DFT results

transition-state theory on r²SCAN+rVV10 with PBEsol's prefactor predicts that a single Ir adatom at a B step (with a triangular microfacet) of Hf(0001) (remark: this method missed its lab check on barriers; the adatom is metastable, as it's lower once it enters or rearranges the surface; the program warned about an electronic state; the slab's magnetism may be an artefact; the prefactor is assumed, and may be tenfold off) has a rate per path of descending the step by exchange (25 °C) of 550 s⁻¹, a rate per path of descending the step by exchange (100 °C) of 48000 s⁻¹, a rate per path of descending the step by exchange (250 °C) of 7.9e+06 s⁻¹ and a rate per path of descending the step by exchange (400 °C) of 1.3e+08 s⁻¹.